Calculations on an R-type WS2 homobilayer with AbA AbA stacking (at -2% biaxial strain, sites lettered from the bottom, anions in capitals) with r2SCAN+rVV10 (remark: not checked against measurements) yield a ΔE relative to AbA BcB stacking of 61.40 meV per unit cell and an interlayer distance between facing atomic planes of 3.717 Å.
Calculations on a parallel bilayer of H-MoTe2 in AbA AbA stacking (at -2% biaxial strain, sites lettered from the bottom, anions in capitals) with HSE06-D3(BJ) on r2SCAN+rVV10 geometries (remark: not checked against measurements; sensitive to the layer spacing, which this method didn't relax) yield a ΔE relative to AbA BcB stacking of 169.48 meV per unit cell.